pristine (001) facet of m-HfO2, surface Hf atom (bonded to 6 O; 0.8 Å below the adsorbate-free surface's top heavy atom) beside intact adsorbed acetic acid, surface coverage 0.95 nm⁻² by PBEsol ΔSCF on r2SCAN+rVV10 geometries (remark: its lab check passed, but had no case like this; the surface is metastable, as it has a lower form; its calibration, in a metal, may not carry over; at best metastable, as a reacted form is lower; a bond of the surface opens; less sure for a transition metal in a compound) → Hf 4f7/2 XPS binding energy referred to the vacuum level of the surface before adsorption and calibrated to a single measured peak 21.94 eV